Computed values

With DFT-r2SCAN, we obtain for grain boundary diffusion of Co along the Σ5 (310)[001] symmetric tilt grain boundary in fcc Cu (remark: this method missed its lab check) a migration barrier of the pair of substitutional Co and a vacancy on Cu sites (along [001]) of 0.66 eV, a migration barrier of the pair of substitutional Co and a vacancy on Cu sites (along [1-30]) of 0.83 eV, a migration barrier of the Co interstitial or interstitialcy (along [001]) of 0.54 eV and a migration barrier of the Co interstitial or interstitialcy (along [1-30]) of 0.91 eV.

Calculations on Co diffusion along the coincidence interface of Cu(111) with N-terminated wurtzite AlN(000-1) (matched at 13:9 surface cells, rotated by 13.9°, AlN strained by -2.2% and -2.2%) with DFT-PBEsol (remark: the same calculation in r2SCAN missed its lab check; an idealized interface; the cell's two interfaces act on each other across the thin layer) yield a migration barrier of the pair of substitutional Co and a vacancy on Cu sites (along [-101]) of 1.32 eV and a migration barrier of the pair of substitutional Co and a vacancy on Cu sites (along [1-21]) of 1.32 eV.